Simulation summary

Calculations on CH3OH* → CH3O* + H* on Mo(110) precovered with 10.7 F/nm² (1.12 nm² cell) with harmonic transition-state theory on r2SCAN+rVV10//rev-vdW-DF2 (remark: the same calculation in rev-vdW-DF2 missed its lab check on clean surfaces' barriers; the layer has a lower arrangement that the search missed; the barrier may be too high, as the path starts above the reactants' lowest state; counts from the reactant's rearranged layer; the top may be too high, as its layer is in a higher form than the reactant's) yield a log10 of the backward rate constant in s⁻¹ (300 °C, per site at unit coverages) of -1.4.
Calculations on the dissociation of adsorbed SiHOH into adsorbed OH and SiH on the Si-terminated (112) surface of tetragonal MoSi2 with harmonic transition-state theory on RPBE//rev-vdW-DF2 (remark: the surface itself rearranges) yield a log10 of the backward rate constant in s⁻¹ (300 °C, per site at unit coverages) of 5.7.
Calculations on CH3O_ad → HCHO_ad + H_ad on TiSi2(021) (C49 phase, Si termination, axes b > c > a) with harmonic transition-state theory on RPBE//rev-vdW-DF2 (remark: the surface itself rearranges) yield a log10 of the backward rate constant in s⁻¹ (300 °C, per site at unit coverages) of 1.9.
With harmonic transition-state theory on rev-vdW-DF2, we obtain for the reaction Ru(dmbd)(CO)3* + O* → Ru(dmbd)(CO)2* + CO2* on Ru(0001) (dmbd: 2,3-dimethylbutadiene) (remark: this method missed its lab check on barriers; only an estimate, as no saddle converged) a log10 of the backward rate constant in s⁻¹ (300 °C, per site at unit coverages) of 5.9.
Calculations on the IrCl3* + Zn* → IrCl2* + ZnCl* step on the (111) surface of Ir with harmonic transition-state theory on r2SCAN+rVV10//rev-vdW-DF2 (remark: the same calculation in rev-vdW-DF2 missed its lab check on barriers; a bond is so stretched that an adsorbate may be little more than its pieces; the saddle is only one stage's, and another may be higher; DFT didn't follow the whole path) yield a log10 of the backward rate constant in s⁻¹ (300 °C, per site at unit coverages) of 5.3.
With harmonic transition-state theory on rev-vdW-DF2, we obtain for the reaction NH3* + F* → NH2* + HF* on Ni/Si-terminated NiSi(111) (remark: this method missed its lab check on barriers; a lower minimum than the products' lies just after the saddle) a log10 of the backward rate constant in s⁻¹ (300 °C, per site at unit coverages) of 11.8.
With harmonic transition-state theory on rev-vdW-DF2, we obtain for the reaction RhCp(CO)2* → RhCp(CO)* + CO* on Rh(211) (remark: this method missed its lab check on barriers; a lower path, on which other bonds change too, may exist; the barrier may be far too high, as the path may not begin at the reactant's lowest pose; it probably has a faster way to split) a log10 of the backward rate constant in s⁻¹ (300 °C, per site at unit coverages) of 3.9 and a log10 of the reaction probability per collision from the gas (300 °C) of 0.0.